DFT results

[r2SCAN+rVV10 with dielectric-dependent hybrid r2SCAN band edges] AlP(100) [F-43m]/ZnS(100) [F-43m] interface, fit 2: VBM of AlP relative to ZnS = 0.45 eV
[HSE06+SOC] Al0.9375Ga0.0625As0.0625Sb0.9375/In0.9375Al0.0625As0.9375Sb0.0625 on GaSb(001): CBM of In0.9375Al0.0625As0.9375Sb0.0625 relative to Al0.9375Ga0.0625As0.0625Sb0.9375 = -1.323 eV, VBM of Al0.9375Ga0.0625As0.0625Sb0.9375 relative to In0.9375Al0.0625As0.9375Sb0.0625 = 0.147 eV, theoretical Eg(Al0.9375Ga0.0625As0.0625Sb0.9375) = 1.474 eV, theoretical Eg(In0.9375Al0.0625As0.9375Sb0.0625) = 0.298 eV
[hybrid DFT (HSE06)] Si3Ge(112) [P-4m2] [diamond structure (110)]/AlGaAs2(100) [P-4m2] [zincblende (110)] interface, fit 2 (remark: not checked against measurements): VBM of Si3Ge relative to AlGaAs2 = 0.39 eV, CBM of Si3Ge relative to AlGaAs2 = -0.54 eV
[r2SCAN+rVV10] Tl(0001) [P63/mmc]/ZnGa2O4(111) [Fd-3m] junction: minimum interfacial distance = 2.46 angstrom, interface dipole = 0.58 eV
[DFT (r2SCAN)] solid solution of sulfur in titanium at a temperature of 600 K: grain boundary segregation free energy = -0.277 eV, ΔE_seg (deepest site) = -0.759 eV, solute misfit volume = 18.035 Å³
[r2SCAN+rVV10 with HSE06 band edges] Tl(0001) bonded to MgO(110): Ec − EF at the interface = 3.04 eV
[r2SCAN with HSE06 band edges] W3Ag gate electrode on SiO2 (remark: a learned potential made the glass; doubtful): EF − Ev at the interface = 5.307 eV
[r2SCAN+rVV10] NiSi2(110) [Fm-3m]/AlSb(110) [F-43m] junction: minimum interfacial distance = 2.44 angstrom, interface dipole = 0.20 eV
[r2SCAN+rVV10] TaRu(101) [P4/mmm]/Nb2O5(100) [C2/c] junction (remark: this method failed a lab check: work of separation): interface separation energy = 2.33 J/m2
[DFT (r2SCAN)] Hf0.7Sr0.3O1.7–4H-SiC interface (remark: a learned potential made the glass): insulator density = 7.397 g cm⁻³, electronic dielectric constant of the gate insulator = 3.642
[DFT (r2SCAN)] crystalline Mo3TaN4 on amorphous HfO2 with 4.5 O/nm² between them (remark: a learned potential made the glass): electrode work function (WF) after interface cleavage = 5.986 eV
[r2SCAN+rVV10] Pb(111) bonded to Nb2O5(111): interlayer distance at the interface = 2.41 angstrom
[r2SCAN+rVV10 with HSE06 band edges] P4/mmm TiAlN2(001) [rock salt (100)] on Pm-3m SrTiO3(100) (remark: this method failed a lab check: a barrier's change between two metals on one substrate): Ec − EF at the interface = 0.13 eV, EF − Ev at the interface = 3.20 eV
[r2SCAN with hybrid band edges] amorphous HfZnO3 on Si (remark: a learned potential made the glass; this method failed its lab check): CBM of HfZnO3 relative to Si = 0.668 eV, VBM of Si relative to HfZnO3 = 3.225 eV
[r2SCAN+rVV10] HgCdTe2(001) [P-4m2] [zincblende (100)]/BaTiO3(100) [P4mm] junction: interface separation energy = 0.39 J/m2, minimum interfacial distance = 2.69 angstrom, interface dipole = -0.07 eV
[r2SCAN+rVV10] P63/mmc Pt2B(0001) on Fm-3m MgS(100) (remark: this method failed a lab check: work of separation): interface separation energy = 1.37 J/m2